Simulation summary

the gas-phase dissociative electron attachment e⁻ + TeOF2 → TeOF + F⁻ was studied in CCSD(T)//ωB97X-D3(BJ) (remark: not checked against measurements), where its 0 K thermochemical threshold energy equals 0.87 eV.

Within PBE0-D3(BJ)//ωB97X-D3(BJ), the gas-phase ion-pair formation e⁻ + CoCl(CO)3 → CoCl(CO)2⁻ + CO⁺ + e⁻ (remark: not checked against measurements; a ground state's spin is unsure) is found to have a 0 K thermochemical threshold energy of 13.19 eV.

Within r²SCAN-D4//ωB97X-D3(BJ), the gas-phase dissociative ionization e⁻ + ScCl3(OMe2) → ScCl2(OMe2)⁺ + Cl + 2 e⁻ (remark: not checked against measurements) is found to have a 0 K thermochemical threshold energy of 11.23 eV.

Within PBE0-D3(BJ)//ωB97X-D3(BJ), the gas-phase dissociative electron attachment e⁻ + Ta(OMe)2 → Ta(OMe) + OCH3⁻ (remark: not checked against measurements; a ground state's spin is unsure) is found to have a 0 K thermochemical threshold energy of 3.88 eV.

the gas-phase dissociative ionization e⁻ + SiMeBr2 → SiBr2⁺ + CH3 + 2 e⁻ was studied in B2GP-PLYP-D3(BJ)//ωB97X-D3(BJ) (remark: not checked against measurements), where its 0 K thermochemical threshold energy equals 11.19 eV.

Within r²SCAN-D4//ωB97X-D3(BJ), the electron-induced loss of a singly charged fluorine cation from gas-phase C2F5COF leaving neutral CF3CFCFO and 2 free electrons (parent molecule: pentafluoropropionyl fluoride) is found to have a 0 K thermochemical threshold energy of 21.91 eV.

Within ωB97M-V//ωB97X-D3(BJ), the gas-phase ion-pair formation e⁻ + ZnMe(NC4H8) → ZnMe⁻ + NC4H8⁺ (rearranged) + e⁻ (ligand: pyrrolidino) (remark: not checked against measurements) is found to have a 0 K thermochemical threshold energy of 7.30 eV.

gas-phase negative ion formation via e⁻ + TiFCl → TiCl⁻ + F was studied in r²SCAN-D4//ωB97X-D3(BJ) (remark: not checked against measurements), where its 0 K thermochemical threshold energy equals 5.52 eV.

the gas-phase ion-pair formation e⁻ + GeCl3(NHMe) → GeCl2(NHMe)⁺ + Cl⁻ + e⁻ was studied in PBE0-D3(BJ)//ωB97X-D3(BJ) (remark: not checked against measurements), where its 0 K thermochemical threshold energy equals 7.76 eV.

Within r²SCAN-D4//ωB97X-D3(BJ), dissociative attachment of an electron to an isolated Co(NO) molecule yielding NO⁻ and atomic Co (remark: not checked against measurements; the double hybrid and the other functionals disagree; a ground state's spin is unsure; lacks the spin-orbit correction) is found to have a 0 K thermochemical threshold energy of 1.50 eV.

Within CCSD(T)//ωB97X-D3(BJ), gas-phase negative ion formation via e⁻ + W(O)H2 → WH2⁻ + O (remark: not checked against measurements; some of this molecule's thresholds have a large triples correction) is found to have a 0 K thermochemical threshold energy of 6.87 eV.

the gas-phase DEA reaction NiFCl + e⁻ → NiF + Cl⁻ was studied in B2GP-PLYP-D3(BJ)//ωB97X-D3(BJ) (remark: not checked against measurements), where its 0 K thermochemical threshold energy equals 0.21 eV.